DFT results

[LDA] Pt3Ti, (100)-oriented film, about 8 Å thick, with Ni for the outermost Pt: work function φ = 3.7 eV
[r2SCAN-L] Co2Si2W(100) surface (I4/mmm), 7.0 Å film: work function φ = 4.9 eV
[r2SCAN+D3(BJ)+SOC] AsTiV(100) surface (P4/nmm), 7.1 Å film: work function φ = 4.0 eV
[SG4] CuPt2Si2Sr, (10-10)-oriented film, about 11 Å thick (on the ordered crystal's own axes): work function φ = 4.4 eV
[PBEsol] Mg2Pd2Sc(0001) surface (P-3m1), 11.0 Å film (remark: doubtful): work function φ = 3.4 eV
[BEEF-vdW] AgCuSb (I4/mmm), (100) surface, 8.3 Å film: work function φ = 4.5 eV
[r2SCAN] Pd5Sn (Cmme), (110) surface, 6.8 Å film: work function φ = 5.0 eV
[PBEsol] InTi3, (001)-oriented film, about 10 Å thick ({10-10} on the underlying hexagonal axes), with Al for the outermost In: work function φ = 4.0 eV
[HSEsol] Cu4Ni4Pd(001) surface (I4/mmm), 5.3 Å film: work function φ = 4.4 eV
[PBEsol] dichromium boride(101) surface (I4/mcm), 9.8 Å film: work function φ = 4.4 eV; vs experiment: Cr2B (phase not stated): work function = 2.46 eV (thermionic emission)
[PBEsol] CuI2Br (P21/m), (001) surface, 10.3 Å film: work function φ = 5.4 eV
[r2SCAN] GePdY2(110) surface (Amm2), 11.5 Å film: work function φ = 3.7 eV